First-principles data

Formula, Symmetry, Case, Theory, Result
monoclinic NiCu5Al4 (010), Cm, thickness t = 6.1 Å, HSE06, theoretical E_gap 0.0 eV
Ta2Ni3Zn, P63/mmc, "(10-10) surface, 12.6 Å film", PBEsol, work function 4.5 eV
trigonal V4SeS7, P3m1, -, r2SCAN+D3(BJ), magnetic moment per atom 0.3 μB/atom
tetragonal PbTiO3, -, "Rh on the Pb site, substitution level 1/8", PBEsol+SOC, cell spin magnetic moment 0.932 μB; largest atomic spin magnetic moment 0.673 μB; highest atom-resolved orbital moment mL in absolute value 0.538 μB